When Co3Ni3P2As4 (Cm, no. 8) (ε_biax = +0.8% in the (010) plane) is calculated with DFT-PBEsol, the longest As–X distance (X = first-shell neighbor) is 2.468 angstrom and the perpendicular strain ε_⊥ along the (010) normal is -0.818 %.
When In6P5As (Cm) (+2% uniaxial strain along [001]) is calculated with DFT-PBEsol, the longest As–X distance (X = first-shell neighbor) is 2.629 angstrom and the average transverse strain is -0.553 %.